DFT results

Crystal & Space group & System & Functional & Result \\
\hline
Sr$_{5}$(AsO$_{4}$)$_{3}$F & P6$_{3}$/m & electron carriers & r2SCAN + SOC & (S²σ/τ)_max at T = 300 K 2.8 ×10¹⁰ W/(m K² s); (S²σ/τ)_max at T = 600 K 7.7 ×10¹⁰ W/(m K² s); (S²σ/τ)_max at T = 900 K 14 ×10¹⁰ W/(m K² s) \\
FeAl$_{2}$O$_{4}$ & I4$_{1}$/amd & calculated at 600 K & r2SCAN+U & cutoff frequency for 50% of the phonon heat transport in 100 nm grains 117 cm-1; cutoff frequency for 90% of the phonon heat transport in 100 nm grains 428 cm-1 \\
HgCd$_{2}$Se$_{3}$ & Cc & mobile holes (h⁺) & HSE06 + SOC & S (900 K, doping 1e+18 cm⁻³) 529 μV/K; S (900 K, doping 1e+19 cm⁻³) 459 μV/K; S (900 K, doping 1e+20 cm⁻³) 269 μV/K; S (900 K, doping 1e+21 cm⁻³) 116 μV/K \\
2H-MoS$_{2}$ & P6$_{3}$/mmc & - & r2SCAN+rVV10 & Mo-projected mean phonon frequency 245 cm-1; S-projected mean phonon frequency 321 cm-1 \\